TiCoSi in P4/nmm | BEEF-vdW | energy of formation: -0.71 eV per atom
ordered Mg0.5Cd0.5PbAs2 in I-4, no. 82 | r2SCAN | energy of formation: -0.17 eV per atom
ordered BaScAgSe0.5S2.5 in Cm, no. 8 | r²SCAN+SOC (remark: doubtful: it includes the strain energy of another functional's geometry) | energy of formation: -1.75 eV per atom
MnO6Sr2W in I4/m, no. 87 | r2SCAN (remark: not the ground state) | energy of formation: -2.79 eV per atom
ordered GaSbTe0.5S1.5Se in P1, no. 1 | rev-vdW-DF2 (remark: doubtful: it includes the strain energy of another functional's geometry) | energy of formation: -0.34 eV per atom
LiScAlBiO6 in R3 | r2SCAN | energy of formation: -2.37 eV per atom
HfLa2MgO6 in R-3, no. 148 | LDA (remark: doubtful: it includes the strain energy of another functional's geometry) | energy of formation: -3.75 eV per atom
ordered Ba0.5Sr0.5AgGa3 in Amm2, no. 38 | r²SCAN+D4 | energy of formation: -0.39 eV per atom
AgHf2W in P4/mmm, no. 123 | PBEsol | energy of formation: -0.03 eV per atom
ordered MgAl2.5In0.5 in C222, no. 21 | PET-OMat-S (machine-learned potential) | energy of formation: 0.04 eV per atom
ordered Hf0.5Zr0.5Ag in P4mm, no. 99 | PET-OMAD-S (machine-learned potential) | energy of formation: -0.16 eV per atom
In2SSn in I-42d, no. 122 | revTPSS (remark: doubtful: it includes the strain energy of another functional's geometry) | energy of formation: -0.13 eV per atom
GaLaNi in P-6m2, no. 187 | PBEsol | energy of formation: -0.51 eV per atom
AuBr3IKRb in Pm, no. 6 | HSE06 | energy of formation: -1.15 eV per atom
Sc2Mn2Ni3Rh in Fmmm | PBEsol | energy of formation: -0.32 eV per atom
WSiC2 in P63mc | SCAN | energy of formation: 0.31 eV per atom
Au2TaTi3 in Amm2, no. 38 | r2SCAN | energy of formation: -0.27 eV per atom
CoNb2Ru in P4/mmm, no. 123 | PET-OMat-S (machine-learned potential) | energy of formation: -0.09 eV per atom
Ag4Br5Li in I4/m, no. 87 | r²SCAN+D3(BJ)-ATM | energy of formation: -0.83 eV per atom
Li2MgI4 in C2/m | MS2 (remark: doubtful: it includes the strain energy of another functional's geometry) | energy of formation: -1.31 eV per atom
ordered Cd0.75Mg0.25S0.75Te0.25 in P3m1, no. 156 | SCAN+rVV10 (remark: doubtful: it includes the strain energy of another functional's geometry) | energy of formation: -0.88 eV per atom
AgCu7 in P4/mmm, no. 123 | PBEsol | energy of formation: 0.04 eV per atom
BeCdS4Zn2 in R3m, no. 160 | PBEsol | energy of formation: -0.78 eV per atom
Ag3S3SeV in R3m, no. 160 | r2SCAN | energy of formation: -0.47 eV per atom
CuHgSe2 in P3m1, no. 156 | PET-OMAD-S (machine-learned potential) | energy of formation: -0.09 eV per atom
MoRe2S4Se2 in P-6m2, no. 187 | optB86b-vdW (remark: doubtful: it includes the strain energy of another functional's geometry) | energy of formation: -0.48 eV per atom
Co4NiSc5 in P4/mmm, no. 123 | rMS-RPBEl (remark: doubtful: it includes the strain energy of another functional's geometry) | energy of formation: -0.38 eV per atom
BaH3In3Sn3Sr2 in R3, no. 146 | MACE-MPA-0 (machine-learned potential) | energy of formation: -0.42 eV per atom
CuIrTi in Cmcm, no. 63 | PBEsol | energy of formation: -0.49 eV per atom
ordered In0.5Ga0.5BN2 in I-42m, no. 121 | r2SCAN | energy of formation: -0.31 eV per atom
PtSSi in Pca21, no. 29 | r2SCAN | energy of formation: -0.84 eV per atom
Be2CdTe5Zn2 in R3m, no. 160 | r²SCAN+SOC | energy of formation: -0.46 eV per atom